monoclinic HfO2 (space group P2_1/c, no. 14), Au_Hf, energetically preferred configuration in each charge state by HSEsol (remark: not checked against measurements) -> lowest principal value of the defect elastic dipole, q = +1, Fermi energy at the valence-band maximum (expansion positive) -10.3 eV, elastic dipole P_mid (intermediate eigenvalue, positive for outward expansion of the crystal), charge +1, EF = VBM -0.1 eV, highest principal component of the elastic dipole tensor, P_max (charge state +1, Fermi level at the valence band maximum, positive for expansion of the host) 7.5 eV
rutile SnO2 (space group P4_2/mnm, no. 136), Va_Sn-F_O pair, energetically preferred configuration in each charge state by r2SCAN meta-GGA (remark: not checked against measurements) -> lowest principal value of the defect elastic dipole, q = -3, Fermi energy at the valence-band maximum (expansion positive) 6.5 eV, elastic dipole P_mid (intermediate eigenvalue, positive for outward expansion of the crystal), charge -3, EF = VBM 10.1 eV, highest principal component of the elastic dipole tensor, P_max (charge state -3, Fermi level at the valence band maximum, positive for expansion of the host) 13.3 eV
alpha-quartz SiO2 (space group P3221), As on Si's site next to a vacancy of O, in its lowest form at each charge by HSEsol (remark: the supercell may bias an open shell's anisotropy; not checked against measurements) -> P_min (q = 0), lowest principal value of the elastic dipole tensor Pij (P > 0 for expansion) -2.6 eV, median of the three elastic dipole tensor eigenvalues for the defect with charge 0 (positive when the crystal tends to expand) -1.9 eV, largest eigenvalue of the defect force-dipole tensor at charge 0 (positive when the defect expands the lattice) 2.6 eV
monoclinic ZrO2, H_i-Va_Zr pair, energetically preferred configuration in each charge state by r2SCAN meta-GGA (remark: not checked against measurements) -> lowest principal value of the defect elastic dipole, q = -3, Fermi energy at the valence-band maximum (expansion positive) 1.8 eV, elastic dipole P_mid (intermediate eigenvalue, positive for outward expansion of the crystal), charge -3, EF = VBM 3.5 eV, highest principal component of the elastic dipole tensor, P_max (charge state -3, Fermi level at the valence band maximum, positive for expansion of the host) 15.6 eV
4H-SiC, Ge_Si, energetically preferred configuration in each charge state by HSE06 hybrid DFT (remark: not checked against measurements) -> P_min (q = 0), lowest principal value of the elastic dipole tensor Pij (P > 0 for expansion) 4.2 eV, median of the three elastic dipole tensor eigenvalues for the defect with charge 0 (positive when the crystal tends to expand) 4.3 eV, largest eigenvalue of the defect force-dipole tensor at charge 0 (positive when the defect expands the lattice) 4.3 eV
Si, In_Si-Ga_Si pair, energetically preferred configuration in each charge state by HSE06 hybrid DFT (remark: the pair may not be bound) -> lowest principal value of the defect elastic dipole, q = -2, Fermi energy at the valence-band maximum (expansion positive) 8.5 eV, elastic dipole P_mid (intermediate eigenvalue, positive for outward expansion of the crystal), charge -2, EF = VBM 9.1 eV, highest principal component of the elastic dipole tensor, P_max (charge state -2, Fermi level at the valence band maximum, positive for expansion of the host) 9.1 eV
B20 CoSi, Va_Co by DFT (PBEsol) (remark: not checked against measurements) -> minimum principal component of the elastic dipole tensor (positive = expansive) -4.5 eV, intermediate principal elastic dipole component (sign convention: positive = expansive) -4.5 eV, largest principal value of the elastic dipole tensor (positive for lattice expansion) -3.6 eV
InGaZnO4 (space group P2/m, no. 10), Va_O-Va_In pair, cation-ordered supercell, global-minimum configuration found per charge state by HSE06 hybrid DFT (remark: not checked against measurements) -> lowest principal value of the defect elastic dipole, q = -1, Fermi energy at the valence-band maximum (expansion positive) -1.8 eV, elastic dipole P_mid (intermediate eigenvalue, positive for outward expansion of the crystal), charge -1, EF = VBM 4.2 eV, highest principal component of the elastic dipole tensor, P_max (charge state -1, Fermi level at the valence band maximum, positive for expansion of the host) 5.9 eV
ordered Hf0.5Zr0.5O2 (space group Pc, no. 7), Si_Hf-F_O pair, atomically ordered alloy, global-minimum geometry for each charge state q by HSE06 hybrid DFT (remark: not checked against measurements) -> lowest principal value of the defect elastic dipole, q = +1, Fermi energy at the valence-band maximum (expansion positive) -0.4 eV, elastic dipole P_mid (intermediate eigenvalue, positive for outward expansion of the crystal), charge +1, EF = VBM 9.3 eV, highest principal component of the elastic dipole tensor, P_max (charge state +1, Fermi level at the valence band maximum, positive for expansion of the host) 10.1 eV
bixbyite In2O3 (space group Ia-3, no. 206), O_i-O_i pair, energetically preferred configuration in each charge state by r2SCAN meta-GGA (remark: the pair may not be bound; not checked against measurements) -> lowest principal value of the defect elastic dipole, q = +2, Fermi energy at the valence-band maximum (expansion positive) 15.5 eV, elastic dipole P_mid (intermediate eigenvalue, positive for outward expansion of the crystal), charge +2, EF = VBM 17.9 eV, highest principal component of the elastic dipole tensor, P_max (charge state +2, Fermi level at the valence band maximum, positive for expansion of the host) 25.4 eV
hexagonal La2O3 (space group P-3m1, no. 164), Va_O-F_O pair, in the lowest-energy configuration along its migration path by r2SCAN meta-GGA (remark: the pair may not be bound; a rival form or path lies close; not checked against measurements) -> lowest principal value of the defect elastic dipole, q = +3, Fermi energy at the valence-band maximum (expansion positive) 3.1 eV, elastic dipole P_mid (intermediate eigenvalue, positive for outward expansion of the crystal), charge +3, EF = VBM 3.1 eV, highest principal component of the elastic dipole tensor, P_max (charge state +3, Fermi level at the valence band maximum, positive for expansion of the host) 7.5 eV
MgO (space group Fm-3m), Li on Mg's site, in its lowest form at each charge by HSEsol (remark: the supercell may bias an open shell's anisotropy; not checked against measurements) -> lowest principal value of the defect elastic dipole, q = +1, Fermi energy at the valence-band maximum (expansion positive) -0.5 eV, elastic dipole P_mid (intermediate eigenvalue, positive for outward expansion of the crystal), charge +1, EF = VBM -0.5 eV, highest principal component of the elastic dipole tensor, P_max (charge state +1, Fermi level at the valence band maximum, positive for expansion of the host) 5.2 eV
zinc-blende GaAs (space group F-43m), N on As's site next to a vacancy of As, in the lowest form on its migration path by r2SCAN meta-GGA (remark: a rival form or path lies close; this method missed its lab check) -> lowest principal value of the defect elastic dipole, q = +1, Fermi energy at the valence-band maximum (expansion positive) -24.0 eV, elastic dipole P_mid (intermediate eigenvalue, positive for outward expansion of the crystal), charge +1, EF = VBM -14.6 eV, highest principal component of the elastic dipole tensor, P_max (charge state +1, Fermi level at the valence band maximum, positive for expansion of the host) -9.3 eV
β-Ga2O3 (space group C2/m, no. 12), Au_i, in the lowest-energy configuration along its migration path by HSE06 hybrid DFT (remark: not checked against measurements) -> lowest principal value of the defect elastic dipole, q = +1, Fermi energy at the valence-band maximum (expansion positive) 15.4 eV, elastic dipole P_mid (intermediate eigenvalue, positive for outward expansion of the crystal), charge +1, EF = VBM 21.6 eV, highest principal component of the elastic dipole tensor, P_max (charge state +1, Fermi level at the valence band maximum, positive for expansion of the host) 25.7 eV
GaN, Mo_i, energetically preferred configuration in each charge state by HSE06 hybrid DFT (remark: not checked against measurements) -> lowest principal value of the defect elastic dipole, q = +1, Fermi energy at the valence-band maximum (expansion positive) 14.8 eV, elastic dipole P_mid (intermediate eigenvalue, positive for outward expansion of the crystal), charge +1, EF = VBM 24.9 eV, highest principal component of the elastic dipole tensor, P_max (charge state +1, Fermi level at the valence band maximum, positive for expansion of the host) 24.9 eV
zinc-blende GaP (space group F-43m), P on Ga's site, in its lowest form at each charge by DD-r2SCAN (remark: not checked against measurements) -> P_min (q = 0), lowest principal value of the elastic dipole tensor Pij (P > 0 for expansion) -3.7 eV, median of the three elastic dipole tensor eigenvalues for the defect with charge 0 (positive when the crystal tends to expand) -3.7 eV, largest eigenvalue of the defect force-dipole tensor at charge 0 (positive when the defect expands the lattice) 5.9 eV